## one F atom replacing one O atom in amorphous In-Ga-Zn oxide (In:Ga:Zn atomic ratio 2:1:2), q=+1, fluoride F with d(F–Ga) = 1.83, 2.21 Å and d(F–In) = 2.28 Å
r2SCAN results
remark: a learned potential made the glass
largest harmonic vibrational wavenumber with only the defect atoms free to move: 527 cm⁻¹
net atomic charge of that F from Bader analysis: -0.79 e

## S at the coincidence-site interface formed by joining Cu(111) to W(110), A = 1.11 nm² per solute, coincidence lattice of 10:8 surface meshes, azimuthal rotation 5.3°, W strained by -0.3% and -2.3%
RPBE results
remark: not checked against measurements; an idealized interface, with no sites tried inside the W
minimum segregation energy over all sites, relative to a substitutional site in bulk Cu (negative if bound): -0.64 eV

## the reaction Al(N(CH3)2)(EtCp)* → Al(N(CH3)2)* + (EtCp)* on Al/Ni-terminated NiAl(110)
harmonic transition-state theory on r2SCAN+rVV10//rev-vdW-DF2 results
remark: the same calculation in rev-vdW-DF2 missed its lab check on barriers; no saddle was found on the path
decadic logarithm of the forward rate coefficient in s⁻¹ at 200 °C: 4.9
decadic logarithm of the forward rate coefficient in s⁻¹ at 300 °C: 6.6
decadic logarithm of the forward rate coefficient in s⁻¹ at 400 °C: 7.9
log10 of the reverse rate constant in s⁻¹ at 300 °C, per site at unit coverages: 10.1

## single Ag atom adsorbed on monolayer 1T-HfSe2
PBEsol results
remark: the same calculation in r2SCAN+rVV10 missed its lab check on metal adatoms
E_ads (vs. isolated atom, negative = bound): -1.749 eV